a shorted capacitor of wurtzite Al0.67Sc0.33N (0001) between Pt(111) electrodes (8 cation planes thick, ordered alloy with zigzag chains of the rarer cation, fcc Pt strained to fit the film, abrupt single-domain model, with Ga in place of all the outermost cations at its top interface, polarized away from the top interface, planes counted from the interface that the polarization points away from) was studied in r2SCAN+rVV10 (remark: not checked against measurements), where its local density of states at the Fermi energy in cation plane 1 equals 0.031 per eV per cation, its local density of states at the Fermi energy in cation plane 2 equals 0.0029 per eV per cation, its local density of states at the Fermi energy in cation plane 3 equals 0.00064 per eV per cation, its local density of states at the Fermi energy in cation plane 4 equals 0.00011 per eV per cation, its local density of states at the Fermi energy in cation plane 5 equals 0.00030 per eV per cation and its local density of states at the Fermi energy in cation plane 6 equals 0.00075 per eV per cation.